DFT results

Compound; Symmetry; System; Method; Remark; Mean density of states in a window of roughly ±0.2 eV centred on E_F [states/eV per atom]
ZrWTi3C5; R3m; -; mBEEF; -; 0.221
Hf4ZrN4; I4/m; ε_biax = -0.5% in the (001) plane; DFT-PBEsol; doubtful: the average over energy may be far from the value at the Fermi level itself, and can even change the other way; 0.430